Calculated properties

gas-phase reaction HfI4 + cyclo[NHSiH2NHSiH2] → Hf(NHSiH2NHSiH2I)I3, second reactant: a molecular model of a silazane ring of two Si; surface modeled: silicon nitride / transition-state theory with Eckart tunneling on PBE0-D3(BJ)//ωB97X-D3(BJ) (remark: not checked against measurements; a structure keeps a stray imaginary mode; overstated, as the saddle lies below the reactants) / log₁₀ of the rate coefficient in cm³ molecule⁻¹ s⁻¹ at 100 °C in the high-pressure limit -12.2 / log₁₀ of the rate coefficient in cm³ molecule⁻¹ s⁻¹ at 200 °C in the high-pressure limit -12.8 / log₁₀ of the rate coefficient in cm³ molecule⁻¹ s⁻¹ at 300 °C in the high-pressure limit -13.2 / log₁₀ of the rate coefficient in cm³ molecule⁻¹ s⁻¹ at 400 °C in the high-pressure limit -13.4
the gas-phase reaction HfCl4 + SiH(NH2)3 → HfHCl3 + SiCl(NH2)3, second reactant: a molecular model of a hydride on nitride; surface modeled: silicon nitride / transition-state theory with Eckart tunneling on PBE0-D3(BJ)//ωB97X-D3(BJ) (remark: not checked against measurements; in ωB97M-V at 300 °C it's limited by the products' separation, so only an upper bound; the pair has a much lower bound form, so the molecule may stay on the site instead; another of the model's groups binds in the highest saddle, which may lie too low; a lower saddle may exist; overstated, as the saddle lies below the reactants; the pair may be trapped as a complex) / log₁₀ of the rate coefficient in cm³ molecule⁻¹ s⁻¹ at 100 °C in the high-pressure limit -20.5 / log₁₀ of the rate coefficient in cm³ molecule⁻¹ s⁻¹ at 200 °C in the high-pressure limit -18.0 / log₁₀ of the rate coefficient in cm³ molecule⁻¹ s⁻¹ at 300 °C in the high-pressure limit -16.3 / log₁₀ of the rate coefficient in cm³ molecule⁻¹ s⁻¹ at 400 °C in the high-pressure limit -15.6
vapor-phase SiCl₂ insertion into a bond of SiH₂Cl₂ producing SiH₂ClSiCl₃ / transition-state theory with Eckart tunneling on CCSD(T)//ωB97X-D3(BJ) (remark: the same calculation in ωB97M-V missed its lab check on rates; may be far slower at low pressure) / log₁₀ of the rate coefficient in cm³ molecule⁻¹ s⁻¹ at 100 °C in the high-pressure limit -22.0 / log₁₀ of the rate coefficient in cm³ molecule⁻¹ s⁻¹ at 200 °C in the high-pressure limit -20.5 / log₁₀ of the rate coefficient in cm³ molecule⁻¹ s⁻¹ at 300 °C in the high-pressure limit -19.5 / log₁₀ of the rate coefficient in cm³ molecule⁻¹ s⁻¹ at 400 °C in the high-pressure limit -18.7
gas-phase ligand-exchange reaction MoOCl₄ + AlI₃ → MoOCl₃I + AlClI₂ / transition-state theory with Eckart tunneling on PW6B95-D3(BJ)//ωB97X-D3(BJ) (remark: not checked against measurements; part of the path wasn't followed, so the barrier may be higher; overstated, as the saddle lies below the reactants) / log₁₀ of the rate coefficient in cm³ molecule⁻¹ s⁻¹ at 100 °C in the high-pressure limit -9.8 / log₁₀ of the rate coefficient in cm³ molecule⁻¹ s⁻¹ at 200 °C in the high-pressure limit -10.5 / log₁₀ of the rate coefficient in cm³ molecule⁻¹ s⁻¹ at 300 °C in the high-pressure limit -11.3 / log₁₀ of the rate coefficient in cm³ molecule⁻¹ s⁻¹ at 400 °C in the high-pressure limit -11.9
oxidative addition reaction CuCl + H₂ → CuH₂Cl in the gas phase / transition-state theory with Eckart tunneling on PW6B95-D3(BJ)//ωB97X-D3(BJ) (remark: the same calculation in ωB97M-V missed its lab check on rates; needs a change of spin, so may be far slower; may be far slower at low pressure; a path in another spin may be far faster) / log10(k_∞/cm³ molecule⁻¹ s⁻¹) at 100 °C on the triplet surface -54.7 / log10(k_∞/cm³ molecule⁻¹ s⁻¹) at 200 °C on the triplet surface -45.3 / log10(k_∞/cm³ molecule⁻¹ s⁻¹) at 300 °C on the triplet surface -39.2 / log10(k_∞/cm³ molecule⁻¹ s⁻¹) at 400 °C on the triplet surface -34.8
addition reaction WO₂Cl₂ + SiH₂Cl₂ → WO(SiH₂ClO)Cl₃ in the gas phase / transition-state theory with Eckart tunneling on r2SCAN-D4//ωB97X-D3(BJ) (remark: not checked against measurements; may be far slower at low pressure) / log₁₀ of the rate coefficient in cm³ molecule⁻¹ s⁻¹ at 100 °C in the high-pressure limit -21.3 / log₁₀ of the rate coefficient in cm³ molecule⁻¹ s⁻¹ at 200 °C in the high-pressure limit -20.1 / log₁₀ of the rate coefficient in cm³ molecule⁻¹ s⁻¹ at 300 °C in the high-pressure limit -19.2 / log₁₀ of the rate coefficient in cm³ molecule⁻¹ s⁻¹ at 400 °C in the high-pressure limit -18.6
gas-phase metathesis Ni(C3H5)(C5H5) + SiH₂Cl₂ → NiH(C5H5) + SiHCl₂CH₂CHCH₂ / transition-state theory with Eckart tunneling on PW6B95-D3(BJ)//ωB97X-D3(BJ) (remark: not checked against measurements; needs a change of spin, so may be far slower) / log10(k_∞/cm³ molecule⁻¹ s⁻¹) at 100 °C on the triplet surface -25.0 / log10(k_∞/cm³ molecule⁻¹ s⁻¹) at 200 °C on the triplet surface -22.8 / log10(k_∞/cm³ molecule⁻¹ s⁻¹) at 300 °C on the triplet surface -21.4 / log10(k_∞/cm³ molecule⁻¹ s⁻¹) at 400 °C on the triplet surface -20.4
addition reaction MoOF₄ + BCl₃ → Mo(BCl₂O)ClF₄ in the gas phase / transition-state theory with Eckart tunneling on CCSD(T)//ωB97X-D3(BJ) (remark: not checked against measurements; may be far slower at low pressure; its basis overbinds saddles with such heavy atoms, so the barrier is probably too low) / log₁₀ of the rate coefficient in cm³ molecule⁻¹ s⁻¹ at 100 °C in the high-pressure limit -24.4 / log₁₀ of the rate coefficient in cm³ molecule⁻¹ s⁻¹ at 200 °C in the high-pressure limit -22.3 / log₁₀ of the rate coefficient in cm³ molecule⁻¹ s⁻¹ at 300 °C in the high-pressure limit -21.0 / log₁₀ of the rate coefficient in cm³ molecule⁻¹ s⁻¹ at 400 °C in the high-pressure limit -20.0
gas-phase silylation Mo((CH3)3CN)2(N(CH3)2)2 + Si2H6 → Mo((CH3)3CN)2(N(CH3)2)(SiH3) + SiH3N(CH3)2 / transition-state theory with Eckart tunneling on r2SCAN-D4//ωB97X-D3(BJ) (remark: not checked against measurements) / log₁₀ of the rate coefficient in cm³ molecule⁻¹ s⁻¹ at 100 °C in the high-pressure limit -28.0 / log₁₀ of the rate coefficient in cm³ molecule⁻¹ s⁻¹ at 200 °C in the high-pressure limit -25.7 / log₁₀ of the rate coefficient in cm³ molecule⁻¹ s⁻¹ at 300 °C in the high-pressure limit -24.2 / log₁₀ of the rate coefficient in cm³ molecule⁻¹ s⁻¹ at 400 °C in the high-pressure limit -23.0
the gas-phase silylation InCp + SiH4 → In(SiH3) + CpH / transition-state theory with Eckart tunneling on ωB97M-V//ωB97X-D3(BJ) (remark: not checked against measurements) / log₁₀ of the rate coefficient in cm³ molecule⁻¹ s⁻¹ at 100 °C in the high-pressure limit -41.2 / log₁₀ of the rate coefficient in cm³ molecule⁻¹ s⁻¹ at 200 °C in the high-pressure limit -35.1 / log₁₀ of the rate coefficient in cm³ molecule⁻¹ s⁻¹ at 300 °C in the high-pressure limit -31.0 / log₁₀ of the rate coefficient in cm³ molecule⁻¹ s⁻¹ at 400 °C in the high-pressure limit -28.1
gas-phase reaction Ru(chd)(CO)2 + Si(OH)3(Si(OH)3) → Ru(Si(OH)3)2(chd)(CO)2, second reactant: a molecular model of an oxygen vacancy, which is an Si-Si bond; surface modeled: silica; chd: 1,3-cyclohexadiene / transition-state theory with Eckart tunneling on PW6B95-D3(BJ)//ωB97X-D3(BJ) (remark: not checked against measurements; overstated, as the saddle lies below the reactants) / log₁₀ of the rate coefficient in cm³ molecule⁻¹ s⁻¹ at 100 °C in the high-pressure limit -14.2 / log₁₀ of the rate coefficient in cm³ molecule⁻¹ s⁻¹ at 200 °C in the high-pressure limit -14.8 / log₁₀ of the rate coefficient in cm³ molecule⁻¹ s⁻¹ at 300 °C in the high-pressure limit -15.2 / log₁₀ of the rate coefficient in cm³ molecule⁻¹ s⁻¹ at 400 °C in the high-pressure limit -15.5
abstraction RhCl₃(g) + H(g) → RhCl₂(g) + HCl(g) / transition-state theory with Eckart tunneling on r2SCAN-D4//ωB97X-D3(BJ) (remark: not checked against measurements; in ωB97M-V at 300 °C it's limited by collisions, so only an upper bound; a ground state's spin is unsure; needs a change of spin, so may be far slower; overstated, as the saddle lies below the reactants) / log10 of the doublet-path HPL rate coefficient (cm³/molecule/s) at 100 °C -8.7 / log10 of the doublet-path HPL rate coefficient (cm³/molecule/s) at 200 °C -8.6 / log10 of the doublet-path HPL rate coefficient (cm³/molecule/s) at 300 °C -8.6 / log10 of the doublet-path HPL rate coefficient (cm³/molecule/s) at 400 °C -8.5
gas-phase oxidative addition Pt(CH3)2(cod) + HCl → PtH(CH3)2(cod)Cl, cod: 1,5-cyclooctadiene / transition-state theory with Eckart tunneling on ωB97M-V//ωB97X-D3(BJ) (remark: this method missed its lab check on rates; may be far slower at low pressure) / log₁₀ of the rate coefficient in cm³ molecule⁻¹ s⁻¹ at 100 °C in the high-pressure limit -27.5 / log₁₀ of the rate coefficient in cm³ molecule⁻¹ s⁻¹ at 200 °C in the high-pressure limit -24.4 / log₁₀ of the rate coefficient in cm³ molecule⁻¹ s⁻¹ at 300 °C in the high-pressure limit -22.4 / log₁₀ of the rate coefficient in cm³ molecule⁻¹ s⁻¹ at 400 °C in the high-pressure limit -20.9
gas-phase protolysis MoH2Cp2 + HCl → MoH2CpCl + CpH / transition-state theory with Eckart tunneling on ωB97M-V//ωB97X-D3(BJ) (remark: this method missed its lab check on rates) / log₁₀ of the rate coefficient in cm³ molecule⁻¹ s⁻¹ at 100 °C in the high-pressure limit -30.4 / log₁₀ of the rate coefficient in cm³ molecule⁻¹ s⁻¹ at 200 °C in the high-pressure limit -26.7 / log₁₀ of the rate coefficient in cm³ molecule⁻¹ s⁻¹ at 300 °C in the high-pressure limit -24.3 / log₁₀ of the rate coefficient in cm³ molecule⁻¹ s⁻¹ at 400 °C in the high-pressure limit -22.6
abstraction Nb(CH₃)₃Cl₂(g) + H(g) → Nb(CH₃)₃Cl(g) + HCl(g) / transition-state theory with Eckart tunneling on CCSD(T)//ωB97X-D3(BJ) (remark: not checked against measurements; its basis overbinds saddles with such heavy atoms, so the barrier is probably too low) / log₁₀ of the rate coefficient in cm³ molecule⁻¹ s⁻¹ at 100 °C in the high-pressure limit -14.1 / log₁₀ of the rate coefficient in cm³ molecule⁻¹ s⁻¹ at 200 °C in the high-pressure limit -13.3 / log₁₀ of the rate coefficient in cm³ molecule⁻¹ s⁻¹ at 300 °C in the high-pressure limit -12.8 / log₁₀ of the rate coefficient in cm³ molecule⁻¹ s⁻¹ at 400 °C in the high-pressure limit -12.3
the gas-phase oxidative addition MoCl4 + NH3 → MoH(NH2)Cl4 / transition-state theory with Eckart tunneling on CCSD(T)//ωB97X-D3(BJ) (remark: the same calculation in ωB97M-V missed its lab check on rates; needs a change of spin, so may be far slower; may be far slower at low pressure; its basis overbinds saddles with such heavy atoms, so the barrier is probably too low) / log10 k (k in cm³ molecule⁻¹ s⁻¹, 100 °C, singlet path, high-pressure limit) -34.5 / log10 k (k in cm³ molecule⁻¹ s⁻¹, 200 °C, singlet path, high-pressure limit) -30.1 / log10 k (k in cm³ molecule⁻¹ s⁻¹, 300 °C, singlet path, high-pressure limit) -27.2 / log10 k (k in cm³ molecule⁻¹ s⁻¹, 400 °C, singlet path, high-pressure limit) -25.1